DFT-r2SCAN predicts that CeRuC2 (Cmcm) has a bulk modulus of 180 GPa. DFT-r2SCAN gives TaNbO4 (C2/m) a formation energy of -2.8 eV per atom.